Fe1 H2 K1 O6 P2 in P6_3mc; r2SCAN+U and HSE06 (remark: signs depend on the cell's orientation); piezoelectric strain coefficient (d15) 15.9 pC/N; piezoelectric strain coefficient (d31) -0.5 pC/N; piezoelectric strain coefficient (d33) 8.4 pC/N
Ga2 S3 in I4_1md; r2SCAN+rVV10 and r2SCAN (remark: signs depend on the cell's orientation); piezoelectric strain coefficient (d15) -3.8 pC/N; piezoelectric strain coefficient (d31) -1.5 pC/N; piezoelectric strain coefficient (d33) 1.5 pC/N
Ba1 P2 Si2 in P4_2mc; r2SCAN (remark: signs depend on the cell's orientation); piezoelectric strain coefficient (d15) -1.1 pC/N; piezoelectric strain coefficient (d31) 0.0 pC/N; piezoelectric strain coefficient (d33) -0.3 pC/N
Cu2 Se4 W1 in P-42m; r2SCAN+rVV10 and r2SCAN (remark: signs depend on the cell's orientation); piezoelectric strain coefficient (d14) 3.9 pC/N; piezoelectric strain coefficient (d36) 6.1 pC/N
HgCd2Se3 in Cc; r2SCAN+rVV10 and r2SCAN (remark: signs depend on the cell's orientation); piezoelectric strain coefficient (d11) 5.0 pC/N; piezoelectric strain coefficient (d12) -5.2 pC/N; piezoelectric strain coefficient (d13) 0.2 pC/N; piezoelectric strain coefficient (d15) 7.1 pC/N; piezoelectric strain coefficient (d24) 8.1 pC/N; piezoelectric strain coefficient (d26) -9.3 pC/N
Ag1 In1 Te3 Zn1 in Cm; r2SCAN+rVV10 and r2SCAN (remark: signs depend on the cell's orientation); piezoelectric strain coefficient (d11) 1.5 pC/N; piezoelectric strain coefficient (d12) 0.2 pC/N; piezoelectric strain coefficient (d13) -1.2 pC/N; piezoelectric strain coefficient (d15) -0.7 pC/N; piezoelectric strain coefficient (d24) -0.1 pC/N; piezoelectric strain coefficient (d26) 0.9 pC/N
Na6 P4 W1 in P6_3mc; r2SCAN (remark: signs depend on the cell's orientation); piezoelectric strain coefficient (d15) 1.4 pC/N; piezoelectric strain coefficient (d31) 4.3 pC/N; piezoelectric strain coefficient (d33) -11.9 pC/N
Cs1 Cu1 S4 in P2_12_12_1; r2SCAN+rVV10 and r2SCAN (remark: signs depend on the cell's orientation); piezoelectric strain coefficient (d14) -5.7 pC/N; piezoelectric strain coefficient (d25) -11.8 pC/N; piezoelectric strain coefficient (d36) -1.4 pC/N